HfZrO4 in Pc, Al on Hf's site next to La on Hf's site, polar orthorhombic phase, Hf and Zr in alternate (001) planes, charge -2 by r²SCAN (remark: such values missed their lab check, which had only other elements) -> initial-state Zr 3d binding-energy shift from the perfect crystal (one atom 4.9 Å from the defect's centre) -0.54 eV
monoclinic ZrO2 in P21/c, #14, Ga substituting for Zr neighboring Ta substituting for Zr, charge state 0 by r²SCAN (remark: such values missed their lab check, which had only other elements) -> initial-state Zr 3d binding-energy shift from the perfect crystal (one atom 3.1 Å from the defect's centre) 0.21 eV, initial-state Zr 3d binding-energy shift from the perfect crystal (one atom 4.4 Å from the defect's centre) -0.13 eV